Computed values

At the PBEsol level, Fe3W (space group Pm-3m) shows a DOS near EF (about ±0.2 eV) of 1.059 states/eV per atom, a Fermi-surface average of vF of 3.037 10⁵ m/s, an electron spin polarization in an energy window around EF of -45.06 % and a maximum local spin moment of 0.688 μB.
According to OFR2, the (110) facet of AgCl (space group P4_2/mnm) (film thickness 17.5 Å) (remark: doubtful: it includes the strain energy of another functional's geometry) has a specific surface energy of 0.1 J/m2.
According to MACE-MPA-0 (machine-learned potential), a neutral Ag vacancy (14-fold site) in LaAg6Al2 (space group P4/mmm) (36-atom cell, from the pure elements) has an energy of formation of 0.9 eV.
At the PBEsol level, the (010) facet of NiCoRu (space group Pmm2) (film thickness 5.3 Å) shows a mean nearest-neighbour distance of 2.445 Å, a film thickness (nucleus to nucleus) of 3.570 Å and a minimum distance between any two atoms of 2.418 Å.
According to HSE06, the (101) surface of SrY4In5 (space group P4/mmm) (11.1 Å film) (remark: doubtful: it includes the strain energy of another functional's geometry) has a specific surface energy of 1.0 J/m2.
According to LDA, Cu at the Si position (CuSi) in orthorhombic BeSiN2 (on 1 of 8 sublattice sites) has a total magnetization of the cell of 2.999 μB and a maximum local spin moment of 0.844 μB.
According to PBEsol, Al4Co2Ru3Nb (space group P4mm) has a lowest zone-centre optic mode frequency (negative when imaginary) of 75.67 1/cm.
According to HSE06, the neutral Ga vacancy (VGa) in AlGa2Pd4Ca (space group R-3m) (32 atoms/cell) (remark: doubtful) has a DOS near EF (about ±0.4 eV) of 0.332 states/eV per atom.
At the HSE06 level, the (010) surface of InCdBr3 (space group Pnma) (8.1 Å film) shows an electron affinity χ of 2.6 eV.
According to PBEsol, the (110) facet of ZnAgSc4 (space group P4/mmm) (film thickness 4.6 Å) has an E_vac − EF of 3.3 eV.
According to PBEsol, Ta substituting for V in LaVO4 (space group P21/c) (1 in 4) (remark: doubtful: two programs disagree under PBEsol) has a substitutional energy of -0.5 eV.
According to PET-MAD-S 1.6 (machine-learned potential), SnGaPb7 (space group P312) has a heat of formation of 0.1 eV per atom.
At the r2SCAN level, the (010) surface of CaP4 (space group P21/c) (12.9 Å film) shows a calculated direct band gap of 1.070 eV.
At the N12 level, Sb substituting for Ti in Ti2GaN (space group P63/mmc) (1 in 16) shows a DOS near EF (about ±0.4 eV) of 0.489 states/eV per atom.
At the PBEsol+DMFT level, Na at the Sr position (NaSr) in layered perovskite RuSr2O4 (space group I4/mmm) (on 1 of 10 sublattice sites) shows a largest screened d-shell local moment in the paramagnetic phase of 1.538 μB and a max. d-shell μ_inst of 2.153 μB.
At the r2SCAN level, the (11-20) facet of Al2Co2Ti (space group R3m) (film thickness 4.1 Å) (remark: doubtful: it includes the strain energy of another functional's geometry) shows a specific surface energy of 1.7 J/m2.